DFT results

| Compound | Space group | Case | Functional | Remark | Result |
|---|---|---|---|---|---|
| reaction Ru(cymene)(chd)* → Ru(cyclo[C(CH(CH3)2)CHCHC(CH2)CHCH])(chd)* + H* on Ru(0001) precovered with 7.5 O per nm² | - | 1.59 nm² cell, chd: 1,3-cyclohexadiene, cymene: p-cymene | rev-vdW-DF2 | this method missed its lab check on clean surfaces' barriers; includes a transfer of charge that depends on the cell, and is probably overstated | Ea from the adsorbed reactant 0.61 eV |
| bare monoclinic HfO2(001) | - | ordered monolayer of the alcohol C10H5F17O (R-OH → RO* + H*, R = 1H,1H,2H,2H-perfluorodecyl, H* on a surface anion), 1.9 molecules per nm², 1 per cell | rev-vdW-DF2 | not checked against measurements; the surface may rebuild to a lower form; the reference surface relaxed to a lower form | energy change per molecule on reaction of the gas with the uncoated surface (negative if energy is released) -3.02 eV; areal reaction energy ΔE/A (uncoated surface and gas as reference, ΔE < 0 favorable) -5.7 eV/nm² |
| atom of manganese in place of silicon at the coincidence boundary between Si-terminated (111) CoSi2 and Ta-terminated (0001) TaN of the WC structure type | - | A = 0.86 nm² per solute, coincidence lattice of 7:12 surface meshes, azimuthal rotation 10.9°, TaN strained by -2.2% and -2.2% | r2SCAN meta-GGA | this method missed its lab check; an idealized interface, with no sites tried inside the TaN; the conductor would break within itself first | ΔW_sep per solute atom (Rice-Wang), solute on the CoSi2 fracture surface, negative for embrittlement -0.36 eV; change in Griffith work of interfacial separation due to the solute, per unit area, solute on the CoSi2 free surface after cleavage -0.07 J/m2 |
| AlN(0001) with 0.75 ML OH and 0.25 ML H2O together capping every top Al atom | - | surface O atom (bonded to 2 H and Al; donating 2 H bonds to O; level with the adsorbate-free surface's top heavy atom; O-Al 1.79 Å) beside reacted acetic acid (split into C2H3O2 (on Al) and H (on O)), at a coverage of 1.00/nm² | HSE06 ΔSCF on r²SCAN+rVV10 geometries | its lab check passed, but had no case like this; the slab has an unscreened polarization field; the surface is metastable, as it has a lower form; the slab's own field lowers the top's lines by roughly 0.55 eV against the substrate's; other products may be lower | O 1s binding energy (referenced to the vacuum level of the adsorbate-free surface, calibrated to one measured line) 537.11 eV |
| scission of the Sn-O linkage in Sn(OH)3-OSn(OH)2CH3, a cluster model for a tin-oxo photoresist, by the OH⁻ anion in water | - | hydrolytic pathway, 1 M etchant, 3 added explicit waters | ωB97M-V/C-PCM//B3LYP-D4 | this method missed its lab check; includes the metal's uptake of water; the metal may hold too few waters; forms with a further bridge, which can be much lower, were left out | ΔG(separated reactants → reactant complex) at 25 °C -116.5 kJ mol⁻¹; ΔG‡ (Sn–O cleavage, 25 °C, vs. separated reactants) -77.4 kJ mol⁻¹; G_rel of the product complex (25 °C, reference: infinitely separated reactants) -94.1 kJ mol⁻¹ |
| ZnF2 surface with (110) orientation | - | ligand transfer F* + Hacac → acac* + HF, which hands acac to a top Zn atom (originally bonded to 5 F), 1.65 nm² supercell | r²SCAN+rVV10 | not checked against measurements; the product has a lower form | ΔE_rxn (separated reactants → separated products) 0.07 eV; desorption energy of the volatile product 0.97 eV |
| a-Sn-Zn-O (Sn:Zn = 1:2) containing an H_i defect | - | 154-atom cell, configuration 2, Fermi energy at the conduction band edge, ½H2 reference | HISS | a learned potential made the glass; not checked against measurements | energy of formation at the most favourable site (charge -1, only the hydride included at -1) -0.31 eV; minimum E_form over sites (q = -1, hydroxyl next to 2 trapped electrons) -0.95 eV |
| amorphous phase of In-Ga-Zn-O with 2:3:1 cation stoichiometry | - | O atom (bonded to 2 Ga and 1 Zn; 3.74 Å from the defect) at an O vacancy (charge +2; the missing O was bonded to 2 Ga and 1 Zn; nearest metals Zn at 2.2 Å, In at 2.5 Å, Ga at 2.7 Å, Ga at 3.0 Å and Zn at 3.2 Å) | HSE06 on r²SCAN geometries | such values missed their lab check; a learned potential made the glass | ¹⁷O quadrupolar coupling constant C_Q 5.70 MHz |
| missing O atom near the interface of an Al2SiO5 film on GaN(0001) | - | 2.4 Å into the amorphous Al2SiO5 from interface 1, the Ga face, (0001), of GaN against Al2SiO5, total charge +1, reaction: among the atoms of Si-H-Si, a step that breaks O-Al, O-Si, O-Al and Si-H and forms O-H, Al-O and Si-Si | HSE06 hybrid DFT | one path at one site in one model; a more direct path may be much lower; the products have a lower arrangement; not checked against measurements | reverse energy barrier 1.89 eV |
| H-occupied O vacancy in amorphous In-Sn oxide with In:Sn = 1:1 | - | per-site values, averaged | HSE06 + transition-state theory with r²SCAN prefactors | a learned potential made the glass; not checked against measurements | log₁₀ Γ (Γ in s⁻¹), minimum-barrier hop from metal-bonded H to hydroxyl, charge +1, T = 100 °C 2.9; log₁₀ Γ (Γ in s⁻¹), minimum-barrier hop from metal-bonded H to hydroxyl, charge +1, T = 250 °C 5.8; log₁₀ Γ (Γ in s⁻¹), minimum-barrier hop from metal-bonded H to hydroxyl, charge +1, T = 400 °C 7.5 |
| MgSe2Zn | P-4m2 | Sb incorporated on the Mg sublattice (Sb_{Mg}), ordered alloy, at the chemical-potential limit that minimizes the defect formation energy, μ_Sb = 0 eV and μ_Mg = -2.46 eV referenced to the elements | r²SCAN+rVV10 with HSE06 band edges | an unsure finite-size correction; not checked against measurements | E_form at the VBM (q = +3) -0.78 eV |
| Al2Cu | I4/mcm | Cl at a vacancy of Al near Al on Cu's site | r2SCAN meta-GGA | - | displacement of the Cl atom from the nearest ideal Al lattice site 1.32 Å |
| Sc diffusion along the coincidence interface of Ru(0001) with Ti-terminated TiN(111) | - | matched at 16:13 surface cells, rotated by 13.9°, TiN strained by 0.3% and 0.3% | r2SCAN meta-GGA | this method missed its lab check; an idealized interface | relative energy of substitutional Sc, referenced to the most stable Sc state there 0.00 eV; energy of the Sc–vacancy complex on Ru sites above the most stable Sc configuration there 1.39 eV |
| Co substituting for Mo at the coincidence interface of tetragonal MoSi2(110) with Si-terminated 3C-SiC(111) | - | one solute atom per 0.71 nm², matched at 4:9 surface cells, rotated by 0.1°, SiC strained by -2% and -2.3% | r2SCAN meta-GGA | not checked against measurements; an idealized interface, with no sites tried inside the SiC | energy of the solute at its most stable segregation site minus that on a substitutional site in bulk MoSi2 -1.97 eV |
| amorphous InGaZnO4 (cooled at 270 K/ps) | - | O atom (bonded to 1 In and 2 Zn; 3.77 Å from the defect) at two interstitial H from a split H2 (charge 0; as one H on metal and a hydroxyl; the metals nearest to either H are Zn at 1.7 Å, In at 2.1 Å, Zn at 2.5 Å, Zn at 2.5 Å and In at 2.7 Å) | LAK on r²SCAN geometries | such values missed their lab check; a learned potential made the glass | ¹⁷O quadrupolar coupling constant C_Q -2.97 MHz |
| short-circuited CoAl/PbTiO3/CoAl (001) heterostructure with Co-terminated CoAl and with PbTiO3 in the tetragonal P4mm phase | - | 16 cation planes, TiO2/PbO terminated (bottom/top), CsCl-type CoAl electrodes strained to the film, abrupt monodomain model | RPBE on r²SCAN+rVV10 geometries | not checked against measurements; carriers spilled into the film in r2SCAN+rVV10, so barriers and fields reflect a pinned band edge, not the interface; sensitive to spin | polarisation-induced change in mean electron barrier Δφn (both interfaces, up state minus down state) 0.16 eV |
| α-cristobalite SiO2(101) surface with 4.9 OCH3 groups per nm² | - | etch step (*O)3Si(OCH3) + HF(g) + H2O(g) → (*O)3SiF + CH3OH(g) + H2O(g) (HF replacing OCH3, with H2O as the proton's relay), cell area 1.63 nm² | HSE06-D3(BJ)//r²SCAN+rVV10 | r2SCAN+rVV10 missed its lab check on barriers | Ea (from the adsorbed state) 1.06 eV; relative TS energy (separated reactants = 0) -0.03 eV; E(TS) − E(adsorbed products) 0.20 eV; overall activation barrier including desorption (largest uphill energy difference from any state to a later one) 1.06 eV |
| MgO | Fm-3m | Ti on Mg's site next to a vacancy of O, charge 0, spin 1, about C4v symmetry, nucleus: Ti with 5 O at 2.14 to 2.27 Å, part of the defect and with the most spin | HSE06 hybrid DFT | transition-metal guests' couplings missed their lab check; much of the isotropic part may be the PAW potential's error; the orbital term is left out, and may be large | ⁴⁷Ti isotropic hyperfine coupling constant 24.2 MHz |
| AsGa | - | As vacancy defect complexed with Zn incorporated on the Ga sublattice (Vac_{As}–Zn_{Ga}), in the q = +2 charge state | r2SCAN meta-GGA | such values missed their lab check; one k-point can split like atoms by about 0.3 eV | initial-state As 3d core-level shift (CLS) in binding energy vs. pristine bulk, mean over 3 atoms 3.0 Å from the defect centre 0.17 eV; initial-state As 3d core-level shift (CLS) in binding energy vs. pristine bulk, mean over 2 atoms 4.3 Å from the defect centre 0.58 eV; initial-state As 3d core-level shift (CLS) in binding energy vs. pristine bulk, mean over 3 atoms 5.3 Å from the defect centre 0.63 eV |
| bare (110) face of InP | - | surface In atom (bonded to 3 P, and to N of the adsorbate; 0.3 Å below the adsorbate-free surface's top heavy atom) beside intact adsorbed SiMe3(NMe2), at a coverage of 0.68/nm² | HSE06 ΔSCF on r²SCAN+rVV10 geometries | its lab check passed, but had no case like this | In 3d5/2 core-level shift with respect to the substrate line 0.07 eV |
| bilayer of BiTeI (Te-Bi-I from the bottom) on BiTeI (I-Bi-Te from the bottom) sliding from AcB CaB to AcB AbC stacking | - | atomic planes listed from the bottom, A/B/C for anions and a/b/c for cations | rev-vdW-DF2 | not checked against measurements; sensitive to the choice of valence shells | Frenkel-Kontorova shear soliton energy 0.585 eV/nm; line energy of a tensile domain wall in the Frenkel-Kontorova model 0.974 eV/nm; width of a tensile domain wall in the Frenkel–Kontorova model 3.90 nm |
| non-crystalline Ga2O3 | - | O atom (bonded to 3 Ga; 3.17 Å from the defect) at an O vacancy holding one H (charge -1; as H on metal; the missing O was bonded to 3 Ga; nearest metals Ga at 1.6 Å, Ga at 1.9 Å, Ga at 2.1 Å, Ga at 3.2 Å and Ga at 3.4 Å) | HSE06 on r²SCAN geometries | such values missed their lab check; a learned potential made the glass; metals trap two of the electrons | ¹⁷O quadrupolar coupling constant C_Q 2.19 MHz |
| amorphous In-Ga oxide (In:Ga = 1:2) | - | In atom (bonded to 5 O; 2.87 Å from the defect) at interstitial H (charge +1; as a hydroxyl; nearest metals Ga at 2.5 Å, In at 2.6 Å, Ga at 2.6 Å, In at 2.7 Å and In at 2.9 Å) | r2SCAN meta-GGA | not checked against measurements; a learned potential made the glass; without the cell's charged background, about 0.2 eV higher per unit of positive charge; with the core hole its sign may differ | initial-state ΔBE(In 1s) vs. the In mean in the defect-free film 0.33 eV; initial-state contribution to the In 1s binding energy shift, referenced to the same atom with no defect present 0.01 eV |
| Cl adsorbed on clean In0.5Ga0.5As(110), coverage 12.3 nm⁻² | - | removal of one surface atom as InCl3(g), 1.46 nm² supercell | r²SCAN+rVV10 | not checked against measurements; a rebuilt layer, which a real surface needn't reach; an upper bound; the alloy is an ordered stand-in | minimum removal energy over the sites sampled, any ligands coming from the surface 3.00 eV |
| solid C10H16N2S4Te (SMILES S=C(S[Te]SC(=S)N1CCCC1)N1CCCC1) | - | molecular crystal, space group P21/c, 4 formula units per primitive cell | rev-vdW-DF2 | this method missed its lab check on differences between like compounds; this functional's sublimation energies depend on the pseudopotentials | static-lattice sublimation energy 181.0 kJ mol⁻¹; ΔH_subl at 298 K (est., static energy less 2RT) 176.0 kJ mol⁻¹; crystal dissociation energy into unrelaxed monomers 186.8 kJ mol⁻¹; energy change upon gas-phase geometry optimization of a molecule extracted from the crystal -5.8 kJ mol⁻¹ |
| vapor-phase SiCl2 insertion into a bond of Sn(CH3)4 producing Sn(SiCl2CH3)(CH3)3 | - | - | transition-state theory with Eckart tunneling on r²SCAN-D4//ωB97X-D3(BJ) | the same calculation in ωB97M-V missed its lab check on rates; may be far slower at low pressure | decadic logarithm of the reaction rate constant in cm³ per molecule per second at 100 °C in the high-pressure limit -19.3; decadic logarithm of the reaction rate constant in cm³ per molecule per second at 200 °C in the high-pressure limit -18.3; decadic logarithm of the reaction rate constant in cm³ per molecule per second at 300 °C in the high-pressure limit -17.6; decadic logarithm of the reaction rate constant in cm³ per molecule per second at 400 °C in the high-pressure limit -17.1 |
| fifth intermediate in the aqueous cleavage of the Si-N bond of Si(OSiH3)2(NH2)-NHSiH3 (a cluster model of silicon oxynitride) by HF with H3PO4 | - | 3 further explicit waters, etchant at 1 mol/L, its parts already together, associative path; at this point: adduct | B3LYP-D4/C-PCM | - | Si-N bond distance (bond to the leaving group) 1.940 Å; d(Si–F) of the new bond 1.697 Å; angle between the newly formed bond and the leaving-group bond 89 deg |
| OZn | - | O vacancy defect complexed with Ga incorporated on the Zn sublattice (Vac_{O}–Ga_{Zn}), M_tot = 0 μ_B at q = +3, M_tot = 1 μ_B at q = +2, metastable state at q = +2 | HSE06 hybrid DFT | one charge is never the lowest (negative U); the pair isn't bound at some charges | mass-weighted displacement ΔQ between charge states +3 and +2 5.95 amu^½ Å; maximum displacement of any atom between the q = +3 and q = +2 geometries 0.40 Å |
| (001)-oriented polar orthorhombic HfO2 film (space group Pca2_1) between two short-circuited CoAl(110) electrodes | - | single-domain film of 8 cation layers, sharp interfaces, CoAl (CsCl structure) strained to the film lattice, P relative to cubic fluorite | RPBE on r²SCAN+rVV10 geometries | not checked against measurements; the electrode is strained by up to 7.3% | out-of-plane electric field Ez inside the film (negative if antiparallel to P) 6.9 MV/cm |
| an N vacancy with added 2 H near the interface of Al2O3 on GaN(0001) | - | 4.1 Å into the GaN from interface 1, the Ga face, (0001), of GaN against Al2O3 | HSE06 hybrid DFT | one site in one model; not checked against measurements | binding energy relative to 2 free H atoms (positive if bound), Fermi level at mid-gap of GaN 4.33 eV; Eb relative to 2 isolated H atoms (Eb > 0 if bound), EF at the conduction band minimum of GaN 3.99 eV |
| Si | Fd-3m | ordered alloy with N on 1 of 16 Si sites, neutral Si15N cell of symmetry R3m, in shear on (111) along [11-2], other stresses relaxed | RPBE | not checked against measurements; the structure may change to another form before the highest stress; the cell distorts with no load, and only one orientation of that was followed; earlier instabilities weren't tested | engineering shear strain γ at the ideal shear strength 30.2 %; relative change in theoretical shear strength compared with the undoped material -37.9 % |
| gas-phase dissociation MnEt(CO)5⁺ → Mn(CO)5 + C2H5⁺ | - | - | ωB97M-V//ωB97X-D3(BJ) | not checked against measurements; the double hybrid and the other functionals disagree | D(0 K) 2.00 eV |